First-principles data

Q: What does MS0 give for YSc2InN4 in P4mm?
A: The formation enthalpy is -1.39 eV per atom.

Q: What does r2SCAN+D4 give for In2Ga3BP6 in Pmm2 (remark: doubtful: it includes the strain energy of another functional's geometry)?
A: The formation enthalpy is -0.29 eV per atom.

Task: estimate the PET-OMat-S (machine-learned potential) result for ScRhCu2 in I4/mmm.
Answer: formation enthalpy -0.44 eV per atom

Task: estimate the PBEsol result for ZnPt2Ga in I4/mmm.
Answer: formation enthalpy -0.58 eV per atom

Task: estimate the SCAN result for TaNbNi in Ima2 (remark: doubtful: it includes the strain energy of another functional's geometry).
Answer: formation enthalpy -0.22 eV per atom

Q: What does LDA give for TaMn in Pm-3m?
A: The formation enthalpy is -0.28 eV per atom.

Q: What does HSE06 give for MgCd2Sn in P4/mmm (remark: doubtful: it includes the strain energy of another functional's geometry)?
A: The formation enthalpy is -0.03 eV per atom.

Task: estimate the r2SCAN result for BaSnF4 (barium tin tetrafluoride) in Amm2.
Answer: formation enthalpy -3.26 eV per atom

Task: estimate the PET-OMAD-S (machine-learned potential) result for TaNbPt2S6Se2 in Cm (remark: doubtful: it includes the strain energy of another functional's geometry).
Answer: formation enthalpy -0.66 eV per atom

Q: What does SCAN give for L12-ordered Au3Cu?
A: The formation enthalpy is -0.06 eV per atom.
In the lab, Au3Cu (phase not stated) shows a formation enthalpy of -0.0417 eV/atom (298 K).

Task: estimate the PBEsol result for TlCoF6 in R-3.
Answer: formation enthalpy -1.73 eV per atom

Q: What does HSE06 give for ScCuO2 in P-421m?
A: The formation enthalpy is -2.28 eV per atom.